{"formula": "Fe1 Ir1 Si2 Y1", "sg": "I-4m2, No. 119", "case": "(100) slab, 6.0 Å film", "xc": "hybrid DFT (HSE06)", "remark": "doubtful", "spin polarisation in the vicinity of the Fermi level [%]": 14.54}
{"formula": "Ca1 F4 Mg1", "case": "thin (001)-oriented layer, about 8 Å thick (on the ordered crystal's own axes), with Cl for the outermost F", "xc": "hybrid DFT (HSE06)", "E_vac − E_VBM [eV]": 8.32}
{"formula": "Co2 Lu3 Mg3 Y1", "sg": "Pm, No. 6", "xc": "hybrid DFT (HSE06)", "E_f [eV per atom]": -0.03}
{"formula": "orthorhombic MgGeN2", "sg": "Pna21, No. 33", "case": "Ir_Ge center, 1 in 8", "xc": "hybrid DFT (HSE06)", "remark": "doubtful: it includes the strain energy of another functional's geometry", "substitution energy E_sub [eV]": 5.05}